DFT results

- ThW2O8 (space group I-4): r2SCAN meta-GGA electron DOS mass 2.04 m0, lightest principal electron mass 2.30 m0, electron effective mass in the heaviest direction 2.31 m0, CB to CB+1 separation ΔE at the CBM k-point 0.41 eV, valence-band DOS effective mass 9.72 m0, hole effective mass in the lightest direction 4.48 m0
- SnO, doped with 10^20.1 cm⁻³ In, grown at 400 °C with anion share 1 and 10^−2.5 bar of hydrogen, annealed at 275 °C: VASP (PBEsol with hybrid band edges) (remark: hydrogen from H2 or its compound with the anion, whichever gives it the lower chemical potential; in holes, at the solubility limit) log10 of the doping limit per cubic centimeter 18.55
- BeF₄Zn (space group No. 63): r2SCAN meta-GGA formation energy -3.01 eV per atom
- BaBr₂·2H₂O (space group No. 129): r2SCAN meta-GGA computed Eg 4.60 eV